PET-OMAD-S (machine-learned potential) gives Pd2MgAl [P4/mmm] (remark: doubtful: the cell and its end members may not have kept one structure) a PdAl–PdMg mixing energy (Pm-3m endmembers as reference) of -21.36 meV/atom.